Calculated properties

At the PBEsol level, a 2D sheet of AlP shows an ionisation energy of 5.41 eV. At the PBE level, the (11-20) surface of CdZnSe2 in R3m (6.3 Å film) shows an ionisation energy of 5.68 eV.